Calculated properties

| Compound | Space group | System | Theory | Remark | Result |
|---|---|---|---|---|---|
| ordered TaAs0.5P0.5 | Imm2 | - | vdW-DF-C09 | - | density of states N(E) averaged over approximately EF ± 0.4 eV 0.205 states/eV per atom |
| ordered Zr0.5Ti1.5Te2P | - | ultrathin sheet | DFT-LDA | - | density of states N(E) averaged over approximately EF ± 0.4 eV 0.462 states/eV per atom |
| B2 RhAl | Pm-3m | Ga substituting for Rh, 1 in 16 | DFT-LDA | - | density of states N(E) averaged over approximately EF ± 0.4 eV 0.375 states/eV per atom |
| TeSe3 | Im-3m | - | DFT (PBEsol) | - | density of states N(E) averaged over approximately EF ± 0.4 eV 0.507 states/eV per atom |
| Al2VTi3C2 | P3m1 | - | DFT-LDA | - | density of states N(E) averaged over approximately EF ± 0.4 eV 0.465 states/eV per atom |
| cubic titanium(IV) carbide | - | - | DFT (PBEsol) | - | density of states N(E) averaged over approximately EF ± 0.4 eV 0.150 states/eV per atom |
| Co3RuSi4 | R3 | Al incorporated on the Si sublattice (next to 6 Co, 1 Ru and 6 Si), Al doping level: 6.25% | DFT (PBE) | doubtful | density of states N(E) averaged over approximately EF ± 0.4 eV 0.501 states/eV per atom; degree of spin polarisation around EF -32.98 % |
| ordered W0.5Mo0.5Si2 | Cmme | - | WC | - | density of states N(E) averaged over approximately EF ± 0.4 eV 0.118 states/eV per atom |
| EuPtAl3 | Fmm2 | - | PBEsol+U | - | density of states N(E) averaged over approximately EF ± 0.4 eV 0.509 states/eV per atom; degree of spin polarisation around EF 8.07 %; largest local spin magnetic moment μ_spin 6.697 μ_B |
| HfReS2Se2 | P-6m2 | neutral Se vacancy, 24-atom cell | PBE+D3(BJ) | - | density of states N(E) averaged over approximately EF ± 0.4 eV 0.534 states/eV per atom |
| Cu2AgNi | P21/m | Li incorporated on the Cu sublattice (next to 9 Cu and 3 Ni), Li doping level: 25% | DFT (PBE) | - | density of states N(E) averaged over approximately EF ± 0.4 eV 0.571 states/eV per atom |
| InCuGe2O6 | R3 | - | PBE+U | - | density of states N(E) averaged over approximately EF ± 0.4 eV 0.043 states/eV per atom |
| ordered Sn0.125Si0.375Ge0.5 | R3m | Al incorporated on the Sn sublattice, 1-in-4 replacement | GFN1-xTB (tight binding) | - | density of states N(E) averaged over approximately EF ± 0.4 eV 0.136 states/eV per atom |
| Al4Li9 | P-1 | - | rSCAN | - | density of states N(E) averaged over approximately EF ± 0.4 eV 0.234 states/eV per atom |
| B2 MnZn | Pm-3m | Cd substituting for Zn, 1 in 16 | DFT-LDA | - | density of states N(E) averaged over approximately EF ± 0.4 eV 0.691 states/eV per atom; net spin magnetization integrated over the cell 0.000 μ_B; largest local spin magnetic moment μ_spin 3.416 μ_B |
| Si3CGe2 | I-4m2 | - | DFT-LDA | - | density of states N(E) averaged over approximately EF ± 0.4 eV 0.128 states/eV per atom |